| Compound | Symmetry | System | Functional | Remark | Cell spin magnetic moment [Bohr magnetons] | Highest spin magnetic moment among all atomic sites [Bohr magnetons] |
|---|---|---|---|---|---|---|
| wurtzite AlN | P63mc | neutral N vacancy, under +1% of biaxial strain in the (0001) plane, 36-atom cell | PBEsol | - | 1 | 0.025 |
| ordered In₀.₅Ga₀.₅N | P3m1 | neutral Ga-site vacancy (site 2 of 2), 32-atom cell | PBE+D3 | - | 3 | 0.632 |
| zirconium(IV) nitride | I4₁/amd | neutral Zr-site vacancy (6-fold site), 28-atom cell | LDA | - | 2.01 | 0.356 |
| silica | C2 | neutral Si-site vacancy (site 1 of 3), 24-atom cell | LDA | - | 4 | 0.600 |
| Al2 As3 In1 | P3m1 | Sn on the Al site (site 1 of 2), under -1% of biaxial strain in the (0001) plane ({111} on the underlying cubic axes), 1 in 8 | AM05 | doubtful | 0.241 | 0.046 |
| wurtzite CdTe | P63mc | Ga substituting for Cd, 5.56% Ga | r2SCAN | doubtful | 0.499 | 0.122 |
| As5 Ga2 In4 P1 | P3m1 | Sn on the As site (site 2 of 5), 1 in 15 | LAK | doubtful: the moment doesn't fit the electron count, so bands are partly filled on this k-mesh | 0.748 | 0.233 |
| InAl2N3 | P3m1 | C substituting for N (site 4 of 6), 1 in 18 | PBEsol | doubtful: the moment doesn't fit the electron count, so bands are partly filled on this k-mesh | 0.751 | 0.190 |
| H2 Li1 N1 | C2 | neutral Li-site vacancy (14-fold site), 32-atom cell | PBE | - | 1.001 | 0.186 |
| cubic barium zirconate | Pm-3m | neutral interstitial Ba, 40-atom cell | LDA | doubtful | 0.131 | 0.012 |
| magnesium metagermanate | P1 | neutral Mg-site vacancy (6-fold site), 30-atom cell | revPBE+D3(BJ) | - | 2 | 0.872 |
| Hf1 O8 Si2 Zr1 | I-4m2 | B on the Si site (site 2 of 2), 1 in 8 | LDA | - | 1 | 0.192 |